DFT results

| compound | space group | system | functional | remark | mean electron effective mass [electron masses] | experiment |
|---|---|---|---|---|---|---|
| LaO6Pb2Ta | #148 | - | HLE17 | doubtful | 7.25 | - |
| S3Sr | #41 | - | DFT (PBEsol) | doubtful: two programs disagree under PBEsol | 0.67 | - |
| C12H9NOS2 | #14 | - | HSE06+D3 | - | 3.74 | - |
| cassiterite (O2Sn) | - | under biaxial strain of -1.5% in the (100) plane | DFT (PBEsol) | - | 0.20 | unstrained O2Sn (P42/mnm): electron mass 0.3 m_e (density-of-states) |